Computed values

Cu3TaSe3Te (R3m) was studied in DFT-PBEsol, where its elastic Debye temperature θD equals 225.9 K. Within DFT-PBEsol, CaMg3Si2 (Pn-3m) is found to have a transverse acoustic velocity vT in polycrystalline form of 4.024 km/s and an elastic Debye temperature θD of 463.4 K. Pt4Pd4ZnAg (C2/m) was studied in r²SCAN+SOC (remark: doubtful: it includes the strain energy of another functional's geometry), where its energy of mixing ΔE_mix (reference states: Pt2Pd2Zn and Pt2Pd2Ag, both in space group Immm) equals 1.536 meV atom⁻¹. Within DFT (r2SCAN), Na2HOCl (P21/m) is found to have a unit cell dimension a of 5.830 angstrom, a b-axis length of 3.634 angstrom, a unit cell dimension c of 7.267 angstrom, a calculated density of 2.171 g/cm^3, a mean nearest-neighbour distance of 1.855 angstrom and an angle between the a and c axes of the conventional cell of 102.1 degrees. Within DFT (r2SCAN), NaLiAl2Te4 (I-4) is found to have a hole effective mass (harmonic mean over directions) of 0.535 m0. Na2ZrO3 (C2/c) was studied in DFT (r2SCAN), where its minimum optical phonon frequency ω_min at the Γ point (imaginary modes negative) equals 119.0 1/cm, its average high-frequency dielectric constant equals 2.890 and its direction-averaged n(0) equals 1.700. Experimentally, Na2ZrO3 (C2/c) has a refractive index of 1.72 (at 589 nm, least principal value). Within PET-MAD-S 1.6 (machine-learned potential), Mg4LaY (F-43m) (-4.5% (110) biaxial strain, out-of-plane dimension fixed) is found to have a strain energy of 32.02 meV atom⁻¹ and a ⟨σ∥⟩ (tension positive) of -4.484 GPa. Within r²SCAN+SOC, FrPbF3 (R3c) is found to have a mean atomic volume of 22.7 Å³/atom. Within PET-OMAD-S (machine-learned potential), fluorite-type PtIn2 ((111) plane strained biaxially by +2.4%) is found to have a minimum optical phonon frequency ω_min at the Γ point (imaginary modes negative) of 124.7 1/cm. Within hybrid DFT (HSE06), LuNa2GaS4 (I-4) (keeping the LuAg2GaS4 lattice) is found to have a theoretical lowest direct bandgap of 4.151 eV. Sc2PtAg (P4/mmm) was studied in DFT-PBEsol, where its ρ × λ parallel to the c axis equals 8.889 10⁻¹⁶ Ω m². ordered ZnSe0.5Te0.5 (I-42d) was studied in DFT-PBEsol, where its mean atomic volume equals 25.0 Å³/atom. SiTe2 (I-42d) (uniaxial ε_[001] = +1.6%, ε⊥ = 0) was studied in r²SCANh, where its theoretical band-gap energy equals 1.89 eV. CaOCl (C2/m) was studied in MACE-MPA-0+D3(BJ) (machine-learned potential), where its isotropic shear modulus μ (Hill approximation) equals 20.34 GPa, its Young's modulus (Voigt–Reuss–Hill average) equals 51.76 GPa and its Poisson's ratio (Voigt–Reuss–Hill average) equals 0.273. Mn8N (Fm-3m) was studied in hybrid DFT (HSE06) (remark: doubtful: it includes the strain energy of another functional's geometry), where its enthalpy of formation equals 0.27 eV atom⁻¹. Within hybrid DFT (HSE06), LaScCu2O2Te2 (P4mm) is found to have a mean atomic volume of 18.8 Å³/atom.